Simulation summary

N_O in amorphous In-Ga-Zn-O (In:Ga:Zn = 1:1:4); HSE06 (remark: a learned potential made the glass; not checked against measurements, and a related check on crystals missed); standard deviation over sites of the Fermi level at which charge states +1 and -1 have equal formation energy: 0.22 eV; σ[ε(+1/-1) − E$_{V}$] over sites: 0.20 eV
interstitial H in amorphous In-Hf-Zn-O with an In:Hf:Zn atomic ratio of 3:1:2; HSE06 (remark: a learned potential made the glass; not checked against measurements; the RPA puts such levels lower in energy); standard deviation over sites of the (+1/-1) transition level (only hydride configurations counted for charge -1): 0.19 eV
oxygen vacancy in amorphous indium–tantalum oxide (In:Ta atomic ratio 5:1); HISS (remark: a learned potential made the glass; not checked against measurements; single trapped electrons weren't searched, and may be lower in hybrids; at some sites another trap is over 1 eV lower); standard deviation over sites of the +2/0 transition level, both charges at one site: 0.41 eV
V_O defect in amorphous In-Sn-Zn oxide, In/Sn/Zn = 4/1/1; HISS (remark: a learned potential made the glass; not checked against measurements; some of its traps are shallow in r2SCAN, and may ionise in a larger cell; leaves out sites that trap nothing; at some sites another trap is over 1 eV lower); standard deviation over sites of the Fermi level at which charge states +2 and 0 have equal formation energy: 0.46 eV; σ of ε(+2/0) over sites, after any downhill hop at each charge: 0.40 eV; standard deviation over sites of the +2/0 transition level, both charges at one site: 0.36 eV